corundum (aluminum oxide), Hf–Si complex (HfAl–SiAl), charge -1, spin 1/2, about C3 symmetry, nucleus: Al with 6 O at 1.84 to 1.99 Å, 3.23 Å from the atom with the most spin, mean of 3 alike / DFT-HSE06 (remark: this charge is never the stable one; the isotropic part lacks core polarization) / smallest-magnitude principal component of A(²⁷Al) -2.74 MHz / ²⁷Al principal hyperfine constant Aii (middle in magnitude) -4.30 MHz / principal ²⁷Al hyperfine coupling of largest magnitude -4.41 MHz
wurtzite aluminum nitride (P6₃mc, no. 186), Ga–vacancy complex (GaAl–VN), charge +2, spin 1/2, about Cs symmetry, nucleus: Al with 3 N at 1.83 to 1.84 Å, 3.39 Å from the atom with the most spin, mean of 2 alike / DFT-HSE06 (remark: the isotropic part lacks core polarization) / smallest-magnitude principal component of A(²⁷Al) 29.2 MHz / ²⁷Al principal hyperfine constant Aii (middle in magnitude) 29.5 MHz / principal ²⁷Al hyperfine coupling of largest magnitude 61.8 MHz